According to HSE06 on r2SCAN geometries, a Ga atom (bonded to 4 O; 3.33 Å from the defect) at an O vacancy (charge +2; the missing O was bonded to 2 In and 2 Zn; nearest metals Zn at 2.3 Å, In at 2.5 Å, Zn at 3.1 Å, Ga at 3.3 Å and In at 3.3 Å) in low-density a-InGaZnO4 (ρ = 5.24 g/cm³) (remark: such values missed their lab check; a learned potential made the glass) has a quadrupole interaction constant C_Q of the ⁷¹Ga nucleus of 14.2 MHz.